DFT results

amorphous SiO2 surface with an OH density of 4.1 nm⁻², etch step (*O)2SiF2 + HF(g) + NH3(g) → (*O)SiF3 + *OH + NH3(g) (HF breaking the Si-O back bond, with NH3 as the proton's relay; once the site has reacted with 1 HF), bonded neighbors of one Si in the initial state: F (1.57 Å), F (1.58 Å), O (1.59 Å), O (1.61 Å), lateral cell area 1.45 nm² / r2SCAN+rVV10 (remark: one patch of a glass that a learned potential made; one site of one small amorphous model; the surface is metastable, as it has a lower form) / length of the Si–F bond formed in the reaction, in the product geometry 1.57 Å / length of the O–H bond formed in the reaction, in the product geometry 0.97 Å
Si(100)-(2×1), with one H on each dimer atom, etch step (*Si)2(*SiH)SiF + HF(g) + H2O(g) → (*Si)2SiF2 + *SiH2 + H2O(g) (HF breaking the Si-Si dimer bond, with H2O as the proton's relay; doped with P; P in place of a subsurface Si, two bonds from the site), 1.18 nm² cell / r2SCAN+rVV10 (remark: a state is metallic, and so sensitive to the k-mesh; for very heavy doping, and the dopant's effect is uncertain by about 0.1 eV) / r(Si–F) (newly formed bond, product) 1.60 Å / r(Si–H) (newly formed bond, product) 1.48 Å